Formula  System  Functional  Remark  Result
tungsten substituting for hafnium near the interface of amorphous HfO₂ on amorphous SiO₂  0.3 Å into the amorphous HfO2 from interface 2, at a site bonded to 7 O, Fermi level at the VBM of amorphous HfO2, against bcc W and hcp Hf  HISS  one site in one model; not converged with the cell's size; a hybrid's energy for a metal is a doubtful reference; not checked against measurements  E_f (q = +2) -0.25 eV; E_f (q = +1) 2.62 eV
HCl* to Cl* + H* step over Si-terminated CoSi₂(111) pre-covered by N at 5.4 per nm²  slab cell with a surface area of 1.12 nm²  harmonic transition-state theory on RPBE//rev-vdW-DF2  the surface itself rearranges; the layer rearranges into a lower form than its reference; counts from the reactant's rearranged layer; may include a further rebuilding of the surface; the layer is metastable  log10(k_rev/s⁻¹) at 300 °C, per site at unit coverages 4.0
monoclinic (P21/c) Hf0.5Zr0.5O2 with Sr on 6.25% of the cation sites and W on 6.25% of the cation sites  stress-free, one quasi-random Hf14Zr14Sr2W2O64 cell  r2SCAN+rVV10  -  β 98.9 degrees; cell volume normalised by the number of cation sites 35.06 Å3
bare Ta(110)  C atom (in C2H5Al; bonded to 2 H and Al, and to 3 Ta of the surface) of reacted AlMe3 (split into C2H5Al (on Ta), H (on Ta) and CH3 (on Ta)), coverage 0.81 per nm²  r2SCAN ΔSCF on r2SCAN+rVV10 geometries  its lab check passed, but had no case like this; other products may be lower  C 1s BE (vs. E_F, one-point calibration to experiment) 283.40 eV
(110)-oriented Si with an otherwise H-saturated surface  reaction SnH3* + H* → SnH2* + H2(g) (elimination from an adsorbed fragment; the group's H leaves with the other site's H) at two bonded surface atoms (Si-SnH3 and Si-H), A_cell = 1.25 nm²  r2SCAN+rVV10  so low a frequency is only rough  lower bound on the magnitude of the TS imaginary frequency 105 cm^-1
amorphous ternary oxide containing gallium and zinc in a mole ratio of 2 to 1  Ga atom (bonded to 5 O; to 4 O without the defect; 3.70 Å from the defect) at interstitial H (charge -1; as a hydroxyl; nearest metals Ga at 2.4 Å, Zn at 2.5 Å, Zn at 2.7 Å, Ga at 3.2 Å and Ga at 3.2 Å)  r2SCAN  such values missed their lab check; a learned potential made the glass; metals trap two of the electrons  C_Q(⁷¹Ga) -19.8 MHz; quadrupole asymmetry parameter η 0.67
cyclo[C(CH₃)CH₂CH₂CH₂CH](ads) on HfN(100), Hf/N-terminated  -  rev-vdW-DF2  -  nearest-neighbour C_ads–Hf_surf distance 2.30 Å; longest C-C bond length in the adsorbate 1.59 Å
non-crystalline In–Ga–Zn oxide with [In]:[Ga]:[Zn] = 3:1:1  Zn atom (bonded to 4 O; 2.68 Å from the defect) at interstitial H (charge +1; as a hydroxyl; nearest metals Ga at 2.4 Å, Zn at 2.4 Å, Zn at 2.7 Å, In at 3.0 Å and In at 3.2 Å)  LAK on r2SCAN geometries  such values missed their lab check; a learned potential made the glass; the sign means little, as η is near 1  C_Q(⁶⁷Zn) -27.9 MHz